With HSE06, we obtain for the O_i-N_Ge associate in diamond-cubic Ge (lowest-energy configuration for each charge state) (remark: a charge isn't stable at this strain) a (+1/0) transition level above the valence band maximum under +2% biaxial (001) in-plane strain, for the lowest-energy orientation of -0.088 eV.